- rock-salt BrRb (Fm3̄m, no. 225), S on the Br site (SBr), 12.5% S-doped: DFT-r2SCAN total spin moment ms of the cell 1 μ_B, maximum local spin moment 0.524 μ_B
- ordered Si₀.₅Ge₀.₅C (P4/mmm, no. 123): WC density of electronic states g(E) within roughly 0.4 eV on either side of the Fermi level 0.272 states/eV per atom
- GaPt₂Sb (Pmn2₁, no. 31), (100) facet, 5.7 Å slab: PET-MAD-S 1.6 (machine-learned potential) surface formation energy 1.09 J m⁻²
- Al₂Ga₃N₆Sc (Cm, no. 8): DFT (LDA) (remark: doubtful: it includes the strain energy of another functional's geometry) formation energy from the elements -1.28 eV/atom
- O₄RuV (P2₁/c, no. 14): DFT-PBEsol minimum interatomic distance 1.913 angstrom
- ordered Mg₀.₅Zn₀.₅S (R3m, no. 160): DFT-PBEsol calculated band gap 2.37 eV
- InP, (110) film, around 10 angstroms thick, outermost indium swapped out for gallium: DFT-PBE (remark: doubtful) density of electronic states g(E) within roughly 0.2 eV on either side of the Fermi level 0.523 states/eV per atom
- InGaPAs (R3m), (11-20) surface, 10.3 Å film: DFT-PBE ionisation energy 5.02 eV
- wurtzite TeZn: DFT-PBEsol formation energy from the elements -0.39 eV/atom; vs measured: TeZn (zincblende (B3), F-43m): formation enthalpy -120 kJ/mol (298 K)
- InN, C on the N site (CN), substitution level 1/18: SevenNet-0 (machine-learned potential) substitutional energy 2.27 eV
- Ga2AlN3 (P63mc), neutral F interstitial, 36-atom cell, from the pure elements: DFT (LDA) (remark: doubtful: it includes the strain energy of another functional's geometry) formation energy E_f -0.06 eV
- T2-MgAl2C2 (P-3m1), Sn substituting for Al, 1 in 12: PBE+D3(BJ) (remark: doubtful) total spin moment ms of the cell 0.122 μ_B, maximum local spin moment 0.019 μ_B
- MgZnO2 (I41/amd), (001) surface, 4.3 Å film: DFT-PBEsol ionisation energy 4.60 eV
- C₂SiTi (P3m1, no. 156), B on the C site (BC) (next to 3 Si and 1 Ti), 6.25% B-doped: DFT-PBE total spin moment ms of the cell 1 μ_B, maximum local spin moment 0.240 μ_B
- ordered Ga₀.₂Al₀.₈P (Cm, no. 8), Si on the Al site (SiAl) (site 1 of 2), substitution level 1/12: r²SCAN+rVV10 (remark: doubtful: it includes the strain energy of another functional's geometry) substitutional energy 2.00 eV
- Zn2PI (R3m), sheet, 2 layers: HSE06+D3(BJ) (remark: doubtful) CBM depth below vacuum 2.54 eV